Calculated properties

We ran an optimally tuned hybrid with spin-orbit coupling on chalcopyrite AlCuS<sub>2</sub> and found that its theoretical band gap is 3.52 eV. In the lab, it shows a band gap of 3.5 eV (chalcopyrite).
We ran r2SCAN+D4 on AcI3 [Cmcm] and found that its theoretical band gap is 2.66 eV.
When CsTlBr3 [Fm-3m] is calculated with r2SCAN meta-GGA, the theoretical band gap is 0.59 eV.
We ran DFT (PBE) on Nb2VPt [Ama2] and found that its theoretical band gap is 0.00 eV.
When IrAgF<sub>8</sub> [P4/nmm, no. 129] is calculated with DFT (PBE), the theoretical band gap is 0.00 eV.
When Ba<sub>3</sub>Li<sub>4</sub>Si<sub>2</sub>N<sub>6</sub> [C2/m, no. 12] is calculated with HSE06 hybrid DFT, the theoretical band gap is 2.66 eV.
We ran GW (G0W0@r2SCAN) on Ga<sub>3</sub>Ru [P4<sub>2</sub>/mnm, no. 136] (start: r²SCAN) and found that its theoretical band gap is 0.69 eV.
We ran r2SCAN+U on WVMg<sub>2</sub>O<sub>6</sub> [P1, no. 1] and found that its theoretical band gap is 0.89 eV.